Calculated properties

With transition-state theory on r²SCAN+rVV10, we obtain for the reaction O-H* + TaCl5 → O-TaCl4* + HCl at a full inhibitor layer of (dimethylamino)trimethylsilane (bound by SiMe3(NMe2) + H* → SiC3H9* + C2H7N; 2.8 per nm²), less one molecule per cell, on amorphous SiO2 with 4.1 OH per nm² (1.45 nm² cell, gas at 10 Pa) (remark: not checked against measurements; one patch of a glass that a learned potential made; the slab has a lower form; with estimated vibrations) a log10 of the net rate per site in s⁻¹ at 250 °C, ignoring competing reactions of -0.3, a log10 of the net rate per site in s⁻¹ at 400 °C, ignoring competing reactions of -0.4 and a log10 of the net rate per site in s⁻¹ at 550 °C, ignoring competing reactions of -0.4.